Calculated properties

Rh5Ag (Cmmm) was studied in PBEsol+DMFT, where its largest lasting magnetic moment of any d shell in the paramagnetic regime equals 0.232 Bohr magnetons, its maximum short-time (τ = 0) d-shell moment equals 1.323 Bohr magnetons and its effective mass enhancement equals 1.292.
Within PBEsol+DMFT, MnAu8Cu2 (C2/m, No. 12) (-1.5% biaxial strain parallel to (100)) is found to have a largest lasting magnetic moment of any d shell in the paramagnetic regime of 3.819 Bohr magnetons and a maximum short-time (τ = 0) d-shell moment of 3.908 Bohr magnetons.
Within PBEsol+DMFT, Ru9Co (P-6m2, No. 187) is found to have a largest lasting magnetic moment of any d shell in the paramagnetic regime of 0.610 Bohr magnetons, a maximum short-time (τ = 0) d-shell moment of 1.620 Bohr magnetons and an effective mass enhancement of 1.393.
V2Sn3Se10 (P-3m1, No. 164) was studied in PBEsol+DMFT, where its largest lasting magnetic moment of any d shell in the paramagnetic regime equals 1.233 Bohr magnetons, its maximum short-time (τ = 0) d-shell moment equals 2.071 Bohr magnetons and its effective mass enhancement equals 2.091.
Within PBEsol+DMFT, CoMnNi4 (Pm, No. 6) is found to have a largest lasting magnetic moment of any d shell in the paramagnetic regime of 3.095 Bohr magnetons and a maximum short-time (τ = 0) d-shell moment of 3.366 Bohr magnetons.
Within PBEsol+DMFT, Fe3GaC2 (P63/mmc) is found to have a largest lasting magnetic moment of any d shell in the paramagnetic regime of 1.081 Bohr magnetons, a maximum short-time (τ = 0) d-shell moment of 1.961 Bohr magnetons and an effective mass enhancement of 2.111.
Ni3Ge (Fm-3m, No. 225) was studied in PBEsol+DMFT, where its largest lasting magnetic moment of any d shell in the paramagnetic regime equals 0.131 Bohr magnetons, its maximum short-time (τ = 0) d-shell moment equals 0.996 Bohr magnetons and its effective mass enhancement equals 1.487.
Within PBEsol+DMFT, Ta7Mo (I4/mmm, No. 139) is found to have a largest lasting magnetic moment of any d shell in the paramagnetic regime of 0.131 Bohr magnetons, a maximum short-time (τ = 0) d-shell moment of 1.738 Bohr magnetons and an effective mass enhancement of 1.012.
Mo2WGe2 (P4/mbm) (on the lattice of Ti2WGe2) was studied in PBEsol+DMFT, where its largest lasting magnetic moment of any d shell in the paramagnetic regime equals 0.178 Bohr magnetons, its maximum short-time (τ = 0) d-shell moment equals 1.776 Bohr magnetons and its effective mass enhancement equals 1.125.
Within PBEsol+DMFT, L12 FePt3 (at 7.5 GPa) (remark: not the ground state) is found to have a largest lasting magnetic moment of any d shell in the paramagnetic regime of 2.873 Bohr magnetons and a maximum short-time (τ = 0) d-shell moment of 3.021 Bohr magnetons.
La3Ni2S6 (I4/mmm, No. 139) was studied in PBEsol+DMFT, where its largest lasting magnetic moment of any d shell in the paramagnetic regime equals 0.425 Bohr magnetons, its maximum short-time (τ = 0) d-shell moment equals 1.018 Bohr magnetons and its effective mass enhancement equals 1.872.
Within PBEsol+DMFT, CaMnIrGe2 (I-4m2, No. 119) is found to have a largest lasting magnetic moment of any d shell in the paramagnetic regime of 2.675 Bohr magnetons and a maximum short-time (τ = 0) d-shell moment of 3.036 Bohr magnetons.
Within PBEsol+DMFT, SrMnCdP (P4/nmm) (on the lattice of SrMnZnP) is found to have a largest lasting magnetic moment of any d shell in the paramagnetic regime of 1.941 Bohr magnetons and a maximum short-time (τ = 0) d-shell moment of 2.628 Bohr magnetons.
Within PBEsol+DMFT, 1T-vanadium disulfide is found to have a largest lasting magnetic moment of any d shell in the paramagnetic regime of 0.362 Bohr magnetons, a maximum short-time (τ = 0) d-shell moment of 1.819 Bohr magnetons and an effective mass enhancement of 1.358.
MnFe5Pt2 (I4/mmm, No. 139) was studied in PBEsol+DMFT, where its largest lasting magnetic moment of any d shell in the paramagnetic regime equals 3.132 Bohr magnetons and its maximum short-time (τ = 0) d-shell moment equals 3.412 Bohr magnetons.
Within PBEsol+DMFT, MnFeGe (Pmmn, No. 59) (+2.4% biaxial strain parallel to (001)) is found to have a largest lasting magnetic moment of any d shell in the paramagnetic regime of 2.886 Bohr magnetons and a maximum short-time (τ = 0) d-shell moment of 3.200 Bohr magnetons.
HfTa2TiO8 (P2/m) (at 2.5 GPa) was studied in PBEsol+DMFT, where its largest lasting magnetic moment of any d shell in the paramagnetic regime equals 0.861 Bohr magnetons, its maximum short-time (τ = 0) d-shell moment equals 1.337 Bohr magnetons and its effective mass enhancement equals 2.393.
Nb3Al4 (I4/mmm, No. 139) was studied in PBEsol+DMFT, where its largest lasting magnetic moment of any d shell in the paramagnetic regime equals 0.221 Bohr magnetons, its maximum short-time (τ = 0) d-shell moment equals 1.746 Bohr magnetons and its effective mass enhancement equals 1.106.
Within PBEsol+DMFT, Mn3Ge (P63/mmc, No. 194) (at 12 GPa) is found to have a largest lasting magnetic moment of any d shell in the paramagnetic regime of 1.278 Bohr magnetons, a maximum short-time (τ = 0) d-shell moment of 2.281 Bohr magnetons and an effective mass enhancement of 2.968.
Within PBEsol+DMFT, MnPb2 (I4/mcm, No. 140) (remark: not the ground state) is found to have a largest lasting magnetic moment of any d shell in the paramagnetic regime of 3.335 Bohr magnetons and a maximum short-time (τ = 0) d-shell moment of 3.517 Bohr magnetons.
Within PBEsol+DMFT, WMo2S2Te4 (P3m1, No. 156) (uniaxial [11-20] strain of +1%) is found to have a largest lasting magnetic moment of any d shell in the paramagnetic regime of 0.000 Bohr magnetons, a maximum short-time (τ = 0) d-shell moment of 1.767 Bohr magnetons and an effective mass enhancement of 1.045.
Within PBEsol+DMFT, BaCaTaNbO6 (F-43m) (+1% uniaxial strain along [001]) is found to have a largest lasting magnetic moment of any d shell in the paramagnetic regime of 0.324 Bohr magnetons, a maximum short-time (τ = 0) d-shell moment of 1.568 Bohr magnetons and an effective mass enhancement of 1.253.
Within PBEsol+DMFT, SmFeSi (P4/nmm, No. 129) is found to have a largest lasting magnetic moment of any d shell in the paramagnetic regime of 0.291 Bohr magnetons, a maximum short-time (τ = 0) d-shell moment of 1.711 Bohr magnetons and an effective mass enhancement of 1.279.
B2 CoFe was studied in PBEsol+DMFT, where its largest lasting magnetic moment of any d shell in the paramagnetic regime equals 2.354 Bohr magnetons and its maximum short-time (τ = 0) d-shell moment equals 2.641 Bohr magnetons.
CrV2CN2 (Fmmm, No. 69) was studied in PBEsol+DMFT, where its largest lasting magnetic moment of any d shell in the paramagnetic regime equals 0.835 Bohr magnetons, its maximum short-time (τ = 0) d-shell moment equals 2.037 Bohr magnetons and its effective mass enhancement equals 1.667.
Within PBEsol+DMFT, MnPt2Zn (R-3m, No. 166) is found to have a largest lasting magnetic moment of any d shell in the paramagnetic regime of 3.895 Bohr magnetons and a maximum short-time (τ = 0) d-shell moment of 3.995 Bohr magnetons.
FeNi (Pmma, No. 51) (using the FePd cell parameters) was studied in PBEsol+DMFT, where its largest lasting magnetic moment of any d shell in the paramagnetic regime equals 2.652 Bohr magnetons and its maximum short-time (τ = 0) d-shell moment equals 2.834 Bohr magnetons.
FePd4Ni4 (I4/mmm, No. 139) was studied in PBEsol+DMFT, where its largest lasting magnetic moment of any d shell in the paramagnetic regime equals 2.872 Bohr magnetons and its maximum short-time (τ = 0) d-shell moment equals 3.001 Bohr magnetons.
Within PBEsol+DMFT, Co2PtSiGe (Amm2, No. 38) is found to have a largest lasting magnetic moment of any d shell in the paramagnetic regime of 0.446 Bohr magnetons, a maximum short-time (τ = 0) d-shell moment of 1.454 Bohr magnetons and an effective mass enhancement of 1.754.
Within PBEsol+DMFT, Nb3Fe2Ni (I4/mmm, No. 139) is found to have a largest lasting magnetic moment of any d shell in the paramagnetic regime of 0.957 Bohr magnetons, a maximum short-time (τ = 0) d-shell moment of 1.913 Bohr magnetons and an effective mass enhancement of 1.986.
Within PBEsol+DMFT, FeAuBi4 (P2/m, No. 10) (using the FeAuSb4 cell parameters) is found to have a largest lasting magnetic moment of any d shell in the paramagnetic regime of 0.334 Bohr magnetons, a maximum short-time (τ = 0) d-shell moment of 1.650 Bohr magnetons and an effective mass enhancement of 1.287.
Ca3V2O7 (I4/mmm, No. 139) was studied in PBEsol+DMFT, where its largest lasting magnetic moment of any d shell in the paramagnetic regime equals 0.431 Bohr magnetons, its maximum short-time (τ = 0) d-shell moment equals 1.572 Bohr magnetons and its effective mass enhancement equals 1.677.